Computed values

r2SCAN gives the (110) surface of HfZr2Si (P42/n) a surface energy per unit area of 1.9 J/m².
r2SCAN+rVV10 gives the (100) surface of MoSi7Se8S8 (P1) a surface energy per unit area of 0.1 J/m².
r2SCAN+rVV10 gives the (21-30) surface plane of wurtzite GeSi a surface energy per unit area of 1.4 J/m².
r2SCAN+rVV10 predicts that the (11-23) surface plane of As7HgNaO18 (R3m, rhombohedral) has a surface energy per unit area of 0.9 J/m².
r2SCAN gives the (013) surface plane of C2NbV3 (Imma, orthorhombic) a surface energy per unit area of 2.9 J/m².
r2SCAN gives the (001) surface plane of OsSc2 (I4/mmm, tetragonal) a surface energy per unit area of 0.8 J/m².
r2SCAN+rVV10 gives the (001) surface plane of Ca8O9 (Immm, orthorhombic) a surface energy per unit area of 1.8 J/m².
r2SCAN gives the (102) surface of Tl2WO6 (P2/c) (remark: may be polar) a surface energy per unit area of 0.7 J/m².
r2SCAN gives the (110) surface plane of MoNb2O8 (Cm, monoclinic) a surface energy per unit area of 0.7 J/m².
r2SCAN gives the (110) surface of pyrite-type OsS2 (Pa-3) a surface energy per unit area of 1.8 J/m².
r2SCAN gives the (20-1) surface of W3Al2Si4 (C2) a surface energy per unit area of 2.2 J/m².
r2SCAN gives the (311) surface plane of BiLuNiPt2Sn2Zr2 (C2221, orthorhombic) (no spin) (remark: may be polar) a surface energy per unit area of 1.6 J/m².
r2SCAN+rVV10 gives the (10-17) surface plane of RbRhS2 (R-3m, rhombohedral) a surface energy per unit area of 0.7 J/m².
r2SCAN predicts that the (110) surface of Nb4SiSeS3 (I4/mcm) has a surface energy per unit area of 0.0 J/m².
r2SCAN predicts that the (100) surface of Zr3AlGe2Si3 (Fdd2) has a surface energy per unit area of 1.5 J/m².
r2SCAN predicts that the (11-22) surface plane of Co3ErSi2 (P63/mmc, hexagonal) (no spin) has a surface energy per unit area of 2.4 J/m².
r2SCAN+rVV10 predicts that the (001) surface plane of Bi2Mg5Te2 (P42/nmc, tetragonal) has a surface energy per unit area of 0.5 J/m².
r2SCAN predicts that the (012) surface plane of NbNi2Ta3 (Fmm2, orthorhombic) (no spin) has a surface energy per unit area of 2.9 J/m².
r2SCAN predicts that the (10-17) surface of YSc4N5 (R-3m) has a surface energy per unit area of 1.5 J/m².
r2SCAN+rVV10 gives the (01-1) surface plane of Ge6SbSc3Te12 (P-1, triclinic) a surface energy per unit area of 0.4 J/m².
r2SCAN gives the (100) surface of Ru2NbAl (Fm-3m) a surface energy per unit area of 3.1 J/m².
r2SCAN+rVV10 gives the (10-13) surface plane of tungsten sulfoselenide (WSeS) (P31c, trigonal) (remark: may be polar) a surface energy per unit area of 1.1 J/m².
r2SCAN predicts that the (0001) surface plane of CaK2O8S2 (R-3m, rhombohedral) has a surface energy per unit area of 0.2 J/m².
r2SCAN gives the (110) surface plane of Ge2MnO6 (Pbcn, orthorhombic) a surface energy per unit area of 1.5 J/m².